{"compound": "Sc8AsP5Te2", "space_group": "Immm", "method": "HSEsol", "mean atomic volume [Å³ per atom]": 19.9}
{"compound": "Ge7Si", "space_group": "Cm", "system": "uniaxial [100] strain of +2.25%", "method": "GFN1-xTB (tight binding)", "mean atomic volume [Å³ per atom]": 24.3}